DFT results

Calculations on HfCl4 adsorbed on a full inhibitor layer of butyltrihydroxysilane (bound by Si(nBu)(OH)3 + H* → SiC4H11O2* + H2O; 2.8 per nm²) on amorphous SiO2 with 4.1 OH per nm² (1.45 nm² cell, gas at 10 Pa) with transition-state theory on HSE06-D3(BJ)//r2SCAN+rVV10 (remark: not checked against measurements; one patch of a glass that a learned potential made; the slab has a lower form; with estimated vibrations) yield a log10 of the fractional coverage of physisorbed or chemisorbed intact molecules in equilibrium with the gas at 250 °C, not counting reactions of 0.0.